Task: estimate the harmonic transition-state theory on optB88-vdW//rev-vdW-DF2 result for the surface reaction CCN_ads → CN_ads + C$_{ads}$ over Pt(111) (remark: the same calculation in rev-vdW-DF2 missed its lab check on barriers).
Answer: log10 of the forward rate constant in s⁻¹ (200 °C) -2.5, log10 of the forward rate constant in s⁻¹ (300 °C) 0.2, log10 of the forward rate constant in s⁻¹ (400 °C) 2.1 and log10 of the backward rate constant in s⁻¹ (300 °C, per site at unit coverages) 4.2

Q: What does harmonic transition-state theory on rev-vdW-DF2 give for HF(ad) → F(ad) + H(ad) on the Si-terminated tetragonal WSi$_2$(112) slab pre-dosed with 16.9 F per nm² (simulation cell of 1.24 nm² in the surface plane) (remark: this method missed its lab check on clean surfaces' barriers; the surface itself rearranges; the layer has a lower arrangement that the search missed; may include a further rebuilding of the surface)?
A: The log10 of the forward rate constant in s⁻¹ (200 °C) is 3.0, the log10 of the forward rate constant in s⁻¹ (300 °C) is 4.3 and the log10 of the forward rate constant in s⁻¹ (400 °C) is 5.3.

Task: estimate the harmonic transition-state theory on rev-vdW-DF2 result for the reaction MoO2Br2* → MoO2Br* + Br* on Si-terminated tetragonal MoSi2(112) precovered with 16.9 Si per nm² (1.24 nm² cell) (remark: this method missed its lab check on clean surfaces' barriers; the surface itself rearranges; the layer rearranges into a lower form than its reference; the layer has a lower arrangement that the search missed; counts from the reactant's rearranged layer; the top may be too high, as its layer is in a higher form than the reactant's; may be too fast, as any rise to the separated fragments isn't counted).
Answer: log10 of the forward rate constant in s⁻¹ (200 °C) 11.3, log10 of the forward rate constant in s⁻¹ (300 °C) 11.5 and log10 of the forward rate constant in s⁻¹ (400 °C) 11.7

Q: What does harmonic transition-state theory on r2SCAN+rVV10//rev-vdW-DF2 give for Si$_2$H$_6$* → SiH$_3$SiH$_2$* + H* on Mo(321) precovered with 10.8 F/nm² (simulation cell of 1.11 nm² in the surface plane) (remark: the same calculation in rev-vdW-DF2 missed its lab check on clean surfaces' barriers; an adsorbate has partly split; an adsorbed state may be short-lived; it may split as it lands; the saddle is mainly another motion than the bond's breaking)?
A: The log10 of the forward rate constant in s⁻¹ (200 °C) is 12.9, the log10 of the forward rate constant in s⁻¹ (300 °C) is 13.0 and the log10 of the forward rate constant in s⁻¹ (400 °C) is 13.0.

Q: What does harmonic transition-state theory on optB88-vdW//rev-vdW-DF2 give for SiHCl$_3$* → SiCl$_3$* + H* on Ru/Si-terminated CsCl-type RuSi(110) with 14.4 Si/nm² preadsorbed (simulation cell of 0.97 nm² in the surface plane) (remark: the same calculation in rev-vdW-DF2 missed its lab check on clean surfaces' barriers)?
A: The log10 of the forward rate constant in s⁻¹ (200 °C) is 4.2, the log10 of the forward rate constant in s⁻¹ (300 °C) is 5.5, the log10 of the forward rate constant in s⁻¹ (400 °C) is 6.5 and the log10 of the reaction probability per collision from the gas (300 °C) is -6.2.

Task: estimate the harmonic transition-state theory on RPBE//rev-vdW-DF2 result for CHC(C)N(ads) → CHCC(ads) + N(ads) on CoSi$_2$(110) with mixed Co/Si termination.
Answer: log10 of the forward rate constant in s⁻¹ (200 °C) -0.5, log10 of the forward rate constant in s⁻¹ (300 °C) 2.0, log10 of the forward rate constant in s⁻¹ (400 °C) 3.7 and log10 of the backward rate constant in s⁻¹ (300 °C, per site at unit coverages) 7.8

Q: What does harmonic transition-state theory on rev-vdW-DF2 give for the reaction Rh(hfac)(CO)2* → Rh(CO)2* + hfac* on Rh(111) precovered with 11.4 Al per nm² (1.57 nm² cell, hfac: hexafluoroacetylacetonate) (remark: this method missed its lab check on clean surfaces' barriers; the surface itself rearranges; it may split as it lands; the layer has a lower arrangement that the search missed; the search may have missed a lower arrangement of the layer; may be too fast, as any rise to the separated fragments isn't counted)?
A: The log10 of the forward rate constant in s⁻¹ (200 °C) is 7.4, the log10 of the forward rate constant in s⁻¹ (300 °C) is 8.4 and the log10 of the forward rate constant in s⁻¹ (400 °C) is 9.1.

Q: What does harmonic transition-state theory on optB88-vdW//rev-vdW-DF2 give for the reaction Ru(CH2CHCHCH2)(PhEt)* → Ru(CH2CHCHCH)(PhEt)* + H* on Ru(0001) precovered with 10.1 H per nm² (1.59 nm² cell, PhEt: ethylbenzene) (remark: the same calculation in rev-vdW-DF2 missed its lab check on clean surfaces' barriers; an adsorbate's ring lies on the surface, and has nearly left its metal; the search may have missed a lower arrangement of the layer; may be too fast, as any rise to the separated fragments isn't counted)?
A: The log10 of the forward rate constant in s⁻¹ (200 °C) is 5.6, the log10 of the forward rate constant in s⁻¹ (300 °C) is 6.8 and the log10 of the forward rate constant in s⁻¹ (400 °C) is 7.6.

Q: What does harmonic transition-state theory on r2SCAN+rVV10//rev-vdW-DF2 give for the reaction Mo((CH3)3CN)2* → Mo((CH3)3CN)* + (CH3)3CN* on Mo/N-terminated β-Mo2N(001) (remark: the same calculation in rev-vdW-DF2 missed its lab check on barriers; the program warned about an electronic state)?
A: The log10 of the forward rate constant in s⁻¹ (200 °C) is -6.5, the log10 of the forward rate constant in s⁻¹ (300 °C) is -3.0, the log10 of the forward rate constant in s⁻¹ (400 °C) is -0.6 and the log10 of the backward rate constant in s⁻¹ (300 °C, per site at unit coverages) is 8.9.

Q: What does harmonic transition-state theory on RPBE//rev-vdW-DF2 give for the elementary step Al(CH$_3$)Cl$_2$* → Al(CH$_3$)Cl* + Cl* on the Al/Cu-terminated η2-CuAl(001) surface, with cell axes ordered b < c < a?
A: The log10 of the forward rate constant in s⁻¹ (200 °C) is 7.6, the log10 of the forward rate constant in s⁻¹ (300 °C) is 8.6, the log10 of the forward rate constant in s⁻¹ (400 °C) is 9.3, the log10 of the backward rate constant in s⁻¹ (300 °C, per site at unit coverages) is 9.5 and the log10 of the reaction probability per collision from the gas (300 °C) is 0.0.

Task: estimate the harmonic transition-state theory on optB88-vdW//rev-vdW-DF2 result for Al(N(CH$_3$)$_2$)2(Me-amd)* → Al(N(CH$_3$)$_2$)2* + Me-amd* on the Al/Ru-terminated RuAl(110) surface (Me-amd: N,N'-dimethylacetamidinate) (remark: the same calculation in rev-vdW-DF2 missed its lab check on barriers).
Answer: log10 of the forward rate constant in s⁻¹ (200 °C) 10.2, log10 of the forward rate constant in s⁻¹ (300 °C) 10.8, log10 of the forward rate constant in s⁻¹ (400 °C) 11.3, log10 of the backward rate constant in s⁻¹ (300 °C, per site at unit coverages) 8.3 and log10 of the reaction probability per collision from the gas (300 °C) 0.0

Q: What does harmonic transition-state theory on optB88-vdW//rev-vdW-DF2 give for the reaction NH* + O* → OH* + N* on Al/Cu-terminated θ-CuAl2(101) (remark: the same calculation in rev-vdW-DF2 missed its lab check on barriers)?
A: The log10 of the forward rate constant in s⁻¹ (200 °C, per site at unit coverages) is -1.4, the log10 of the forward rate constant in s⁻¹ (300 °C, per site at unit coverages) is 1.1 and the log10 of the forward rate constant in s⁻¹ (400 °C, per site at unit coverages) is 2.9.

Task: estimate the harmonic transition-state theory on rev-vdW-DF2 result for the reaction Ir(hfac)(CO)2* + O* → Ir(hfac)(CO)* + CO2* on Ir(111) precovered with 5.0 O per nm² (1.61 nm² cell, hfac: hexafluoroacetylacetonate) (remark: this method missed its lab check on clean surfaces' barriers; the barrier may be far too high, as the path may not begin at the reactant's lowest pose; the barrier may be too low, as DFT didn't follow the whole path; DFT didn't follow the whole path; may be too fast, as any rise to the separated fragments isn't counted).
Answer: log10 of the forward rate constant in s⁻¹ (200 °C, per site at unit coverages) -9.6, log10 of the forward rate constant in s⁻¹ (300 °C, per site at unit coverages) -5.6 and log10 of the forward rate constant in s⁻¹ (400 °C, per site at unit coverages) -2.8

Task: estimate the harmonic transition-state theory on RPBE//rev-vdW-DF2 result for SiIOCH$_3$* → CH$_3$O* + SiI* on the Si-terminated HfSi(210) surface (b < c < a).
Answer: log10 of the forward rate constant in s⁻¹ (200 °C) 8.2, log10 of the forward rate constant in s⁻¹ (300 °C) 9.2, log10 of the forward rate constant in s⁻¹ (400 °C) 9.8 and log10 of the backward rate constant in s⁻¹ (300 °C, per site at unit coverages) 6.4

Q: What does harmonic transition-state theory on r2SCAN+rVV10//rev-vdW-DF2 give for the reaction Al(CH3CH(CH2)CH3)(Me-amd)* → Al(Me-amd)* + CH3CH(CH2)CH3* on Al-terminated Ni2Al3(10-11) (Me-amd: N,N'-dimethylacetamidinate) (remark: the same calculation in rev-vdW-DF2 missed its lab check on barriers)?
A: The log10 of the forward rate constant in s⁻¹ (200 °C) is -5.6, the log10 of the forward rate constant in s⁻¹ (300 °C) is -2.3, the log10 of the forward rate constant in s⁻¹ (400 °C) is 0.0 and the log10 of the backward rate constant in s⁻¹ (300 °C, per site at unit coverages) is -0.5.

Task: estimate the harmonic transition-state theory on optB88-vdW//rev-vdW-DF2 result for the reaction CH3CH* → CH3* + CH* on Al-terminated NiAl(100) (remark: the same calculation in rev-vdW-DF2 missed its lab check on barriers).
Answer: log10 of the forward rate constant in s⁻¹ (200 °C) -6.6, log10 of the forward rate constant in s⁻¹ (300 °C) -3.1, log10 of the forward rate constant in s⁻¹ (400 °C) -0.6 and log10 of the backward rate constant in s⁻¹ (300 °C, per site at unit coverages) -8.9

Q: What does harmonic transition-state theory on rev-vdW-DF2 give for *CHCN decomposition to *CH + *CN over the Ni/Si-terminated (010) facet of NiSi (lattice constants b < a < c) (remark: this method missed its lab check on barriers)?
A: The log10 of the forward rate constant in s⁻¹ (200 °C) is 2.6, the log10 of the forward rate constant in s⁻¹ (300 °C) is 4.3, the log10 of the forward rate constant in s⁻¹ (400 °C) is 5.6 and the log10 of the backward rate constant in s⁻¹ (300 °C, per site at unit coverages) is 2.4.

Task: estimate the harmonic transition-state theory on optB88-vdW//rev-vdW-DF2 result for the reaction Mo(Cp)* + H* → Mo* + CpH* on Si-terminated Mo5Si3(110) (remark: the same calculation in rev-vdW-DF2 missed its lab check on barriers).
Answer: log10 of the forward rate constant in s⁻¹ (200 °C, per site at unit coverages) -26.4, log10 of the forward rate constant in s⁻¹ (300 °C, per site at unit coverages) -19.6, log10 of the forward rate constant in s⁻¹ (400 °C, per site at unit coverages) -14.7 and log10 of the backward rate constant in s⁻¹ (300 °C, per site at unit coverages) 1.8

Task: estimate the harmonic transition-state theory on rev-vdW-DF2 result for the reaction AlCpI2* → AlI2* + (Cp)* on Al/Rh-terminated RhAl(110) (remark: this method missed its lab check on barriers; an adsorbate's ring lies on the surface, and has nearly left its metal; the barrier may be far too high, as the path may not begin at the reactant's lowest pose; only an estimate, as no saddle converged).
Answer: log10 of the forward rate constant in s⁻¹ (200 °C) 9.1, log10 of the forward rate constant in s⁻¹ (300 °C) 9.7 and log10 of the forward rate constant in s⁻¹ (400 °C) 10.1

Q: What does harmonic transition-state theory on r2SCAN+rVV10//rev-vdW-DF2 give for the reaction ZrCp2Cl2* → ZrCpCl2* + (Cp)* on Si-terminated ZrSi2(021) (axes c < a < b) (remark: the same calculation in rev-vdW-DF2 missed its lab check on barriers; the barrier may be far too high, as the path may not begin at the reactant's lowest pose; the saddle is mainly another motion than the bond's breaking)?
A: The log10 of the forward rate constant in s⁻¹ (200 °C) is 2.7, the log10 of the forward rate constant in s⁻¹ (300 °C) is 4.5, the log10 of the forward rate constant in s⁻¹ (400 °C) is 5.7, the log10 of the backward rate constant in s⁻¹ (300 °C, per site at unit coverages) is -4.4 and the log10 of the reaction probability per collision from the gas (300 °C) is -4.5.

Q: What does harmonic transition-state theory on RPBE//rev-vdW-DF2 give for IrCl3(ads) → IrCl2(ads) + Cl(ads) on Si-terminated IrSi(011), axes b < a < c, at an Si precoverage of 7.6 nm⁻² (surface cell area 1.57 nm²) (remark: an adsorbed state may be short-lived; it may split as it lands; no saddle, as the path falls straight to the products; may be too fast, as any rise to the separated fragments isn't counted)?
A: The log10 of the forward rate constant in s⁻¹ (200 °C) is 13.0, the log10 of the forward rate constant in s⁻¹ (300 °C) is 13.1 and the log10 of the forward rate constant in s⁻¹ (400 °C) is 13.1.

Task: estimate the harmonic transition-state theory on RPBE//rev-vdW-DF2 result for the ligand-loss step Ti(cyclo[CCHCHCHCH])(ad) → cyclo[CCHCHCHCH](ad) + Ti(ad) on the N/Ti-terminated (100) facet of TiN.
Answer: log10 of the forward rate constant in s⁻¹ (200 °C) -17.2, log10 of the forward rate constant in s⁻¹ (300 °C) -11.8, log10 of the forward rate constant in s⁻¹ (400 °C) -8.1 and log10 of the backward rate constant in s⁻¹ (300 °C, per site at unit coverages) 13.1

Task: estimate the harmonic transition-state theory on r2SCAN+rVV10//rev-vdW-DF2 result for SiH$_2$I$_2$* → SiH$_2$I* + I* on Si-terminated TaSi$_2$(10$\bar{1}$2) with 6.5 I nm⁻² preadsorbed (simulation cell of 1.53 nm² in the surface plane) (remark: the same calculation in rev-vdW-DF2 missed its lab check on clean surfaces' barriers; the surface itself rearranges; an adsorbed state may be short-lived; it may split as it lands; the barrier may be far too high, as the path may not begin at the reactant's lowest pose; the layer rearranges into a higher form than its reference, and a lower one may exist; the search may have missed a lower arrangement of the layer).
Answer: log10 of the forward rate constant in s⁻¹ (200 °C) -15.4, log10 of the forward rate constant in s⁻¹ (300 °C) -10.6 and log10 of the forward rate constant in s⁻¹ (400 °C) -7.3

Task: estimate the harmonic transition-state theory on r2SCAN+rVV10//rev-vdW-DF2 result for SiCl$_4$* → SiCl$_3$* + Cl* on the Si-terminated NbSi$_2$(10$\bar{1}$2) surface with 3.9 CH$_3$O/nm² preadsorbed (simulation cell of 1.53 nm² in the surface plane) (remark: the same calculation in rev-vdW-DF2 missed its lab check on clean surfaces' barriers; may be too fast, as any rise to the separated fragments isn't counted).
Answer: log10 of the forward rate constant in s⁻¹ (200 °C) 6.8, log10 of the forward rate constant in s⁻¹ (300 °C) 7.7, log10 of the forward rate constant in s⁻¹ (400 °C) 8.4 and log10 of the reaction probability per collision from the gas (300 °C, if the layer doesn't block it) -4.7